Computed values

ScGaAl2N4 [P-42m], -4.5% uniaxial strain along [001] by HSE06 → theoretical Eg 4.34 eV
Zn2AuBa [R-3m, no. 166] by r2SCAN (remark: doubtful) → intrinsic resistivity at 300 K 93.4 μΩ·cm